Calculations on CdHfSi2O7 (C2) with r2SCAN meta-GGA yield an enthalpy of formation of -3.01 eV/atom. With GGA-PBEsol, we obtain for CdBe3S3Te (R3m, #160) an enthalpy of formation of -0.67 eV/atom. Calculations on MoCoNi2Si5 (Imm2, #44) with r2SCAN meta-GGA yield an enthalpy of formation of -0.29 eV/atom. With GGA-PBEsol, we obtain for MoTa3Co7Cu (P3m1, #156) an enthalpy of formation of -0.15 eV/atom.